First-principles data

- orthorhombic Sc3Mg4Al intermetallic (Immm): r2SCAN magnetization M 0.00 μ_B/atom
- tetragonal hafnium molybdenum phosphide (HfMoP) (P4/nmm): r2SCAN magnetization M 0.00 μ_B/atom